{"compound": "Ni5O8", "space_group": "R-3m, rhombohedral", "method": "r²SCAN+U", "mean phonon frequency (Ni) [cm-1]": 319, "mean phonon frequency (O) [cm-1]": 507}